Simulation summary

| Crystal | Space group | Theory | Remark | Result |
|---|---|---|---|---|
| CsO19P5Ti3 | Cm, No. 8 | r²SCAN | signs depend on the cell's orientation | ionic contribution to the Pockels coefficient r11 -2.99 pm/V; ionic contribution to the Pockels coefficient r21 2.21 pm/V; ionic contribution to the Pockels coefficient r42 -2.65 pm/V; ionic contribution to the Pockels coefficient r62 1.62 pm/V; ionic contribution to the Pockels coefficient r23 -0.74 pm/V; ionic contribution to the Pockels coefficient r51 -0.64 pm/V |
| Li7O6Sb | R3, No. 146 | r²SCAN | signs depend on the cell's orientation | ionic contribution to the Pockels coefficient r13 -0.43 pm/V; ionic contribution to the Pockels coefficient r33 -0.14 pm/V; ionic contribution to the Pockels coefficient r11 0.33 pm/V; ionic contribution to the Pockels coefficient r41 -0.12 pm/V; ionic contribution to the Pockels coefficient r22 -0.27 pm/V; ionic contribution to the Pockels coefficient r51 0.08 pm/V |